First-principles data

crystal  space group  case  functional  remark  surface energy [J/m2]
(101̄0) NbZn₂ surface  P6₃/mmc, No. 194  -  DFT (r2SCAN)  -  2.05
(121) AgMgBeAlTe₄ surface  I4̄, No. 82  -  DFT (r2SCAN)  -  0.44
(010) SrLaRh₂O₆ surface  Pmn2₁, No. 31  -  DFT (r2SCAN)  -  1.35
(211) MgZn₇O₈ surface  F4̄3m, No. 216  -  DFT (r2SCAN)  -  1.56
(101̄2) Ge₃Te₂Se surface  P3̄m1, No. 164  -  r2SCAN+rVV10  -  0.33
TiRuIrAl  F-43m  (100) surface  DFT (r2SCAN)  -  3.18
(101̄1) CsW₃Br₃Cl₄ surface  R3, No. 146  -  DFT (r2SCAN)  -  0.10
(011̄8) GaAlN₂ surface  R3m, No. 160  -  DFT (r2SCAN)  -  2.26
Ca2Si  P63/mmc  (11-21) surface  r2SCAN+rVV10  -  0.18
(110) L21 Ru₂FeSi surface  -  -  DFT (r2SCAN)  -  2.49
(110) TiSnF₆ surface  Cc, No. 9  -  DFT (r2SCAN)  may be polar  0.27
cobalt sulfarsenide (CoAsS)  Pbca, No. 61  (001)-oriented surface, ISPIN = 1  DFT (r2SCAN)  -  0.94
(021) PbSn₃O₈ surface  P2, No. 3  -  r2SCAN+rVV10  -  1.63
(0001) zeta′-Au₅Sn surface  -  -  DFT (r2SCAN)  -  0.74
(211) Cs₃TlSb₂ surface  C2/m, No. 12  -  DFT (r2SCAN)  -  0.17
YCuZn4  P-6m2  (11-22) surface  DFT-PBEsol  -  1.53
(101) TiW₇ surface  P4/mmm, No. 123  -  DFT (r2SCAN)  -  3.74
NbS2  R-3m  (0001) surface  r2SCAN+rVV10  -  0.19
MgBeSiO4  Pnma  (100) surface  DFT (r2SCAN)  -  0.99
(110) InGaN₂ surface  I4̄2d, No. 122  -  r2SCAN+rVV10  -  1.94
(101̄7) NdNiAl₄Ge₂ surface  R3̄m, No. 166  ISPIN = 1  DFT (r2SCAN)  -  1.19
(107) Be₁₈Si₅C₁₄ surface  P4̄m2, No. 115  -  DFT (r2SCAN)  may be polar  2.35
(110) Fe₃Pt surface  Immm, No. 71  -  DFT (r2SCAN)  -  2.22
MgSnP2  I-42d  (103) surface  r2SCAN+rVV10  -  0.97
(140) NaMgCl₃ surface  Pnma, No. 62  -  DFT (r2SCAN)  -  0.31
AgSi2SbAs2  Cmc21  (110) surface  r2SCAN+rVV10  -  0.52
Cu3GeS4  I-42m  (104) surface  r2SCAN+rVV10  -  0.74
SiAsSe3  R-3  (0001) surface  r2SCAN+rVV10  -  0.12
(111) CaNi₂O₄ surface  Pnma, No. 62  -  DFT (r2SCAN)  -  1.31
MgSi10C10  R3m  (11-23) surface  DFT (r2SCAN)  may be polar  2.98
(001) Bi₇Pt₁₀O₂₄ surface  P1, No. 1  -  DFT-PBEsol  -  0.58
(331) MgCu2-type BaPd₂ surface  -  -  DFT (r2SCAN)  -  0.91